compound, space group, method, formation energy [eV per atom], measured
Cd1 Cu1 Ga1 S3, P-4, r2SCAN, -0.72, -
orthorhombic ZnGeN2, Pna21, PBEsol, -0.30, -
Al1 Mo1 O3, P2_1/m, r2SCAN, -2.46, -
rock-salt lead telluride, Fm-3m, HSE06+D3, -0.44, "formation enthalpy -16.5 kcal/mol (NaCl type, 298 K)"
cesium carbonate (Cs2CO3), P2_1/c, r²SCAN+rVV10, -1.94, formation enthalpy -1.933 eV/atom (298 K)
O13 P2 Te4, P2_1/c, r²SCAN+rVV10, -1.60, "Te8O10(PO4)4 (phase not stated): formation enthalpy -5844 kJ/mol, or -1.5939 eV/atom (298 K)"
SnTaO3, C2, r2SCAN, -2.36, -
Co1 Fe2 Sn1, F-43m, r2SCAN, 0.07, -
Hf2Zr2N3, C2/m, r²SCAN+rVV10, -1.76, -
RuSi26C27, F-43m, r2SCAN, -0.23, -
Nb2 O4 Sr1, Pbcm, r2SCAN, -2.89, -
Ru3Si, P4/mmm, PBEsol, -0.27, -
CdZn2O3, Cmc21, r2SCAN, -1.48, -
Cs1 Cu1 Te3, C2/c, HSE06, -0.47, -
Ca1 Pb15 Se16, Im-3m, r²SCAN+rVV10, -0.77, -
In1 S4 Ta2, Imm2, r²SCAN+rVV10, -1.11, -